SbSc₆Se₅ [C2/m] by HSE → theoretical band gap 0.00 eV